Computed values

BaGeRuO5 [C2/c] by r2SCAN => volume 13.7 Å³/atom
TaMoSb [P4/nmm] by r2SCAN+rVV10 => states at the Fermi level 0.56 per eV per atom